| compound | functional | remark | thermochemical threshold energy at 0 K [eV] |
|---|---|---|---|
| gas-phase dissociative electron attachment e⁻ + SeCl(OSiMe3) → SeCl + OSiMe3⁻ | CCSD(T)//ωB97X-D3(BJ) | not checked against measurements | -0.11 |
| gas-phase dissociative ionization e⁻ + TeCl(NHtBu) → TeCl⁺ + NHtBu + 2 e⁻ | B2GP-PLYP-D3(BJ)//ωB97X-D3(BJ) | not checked against measurements | 11.10 |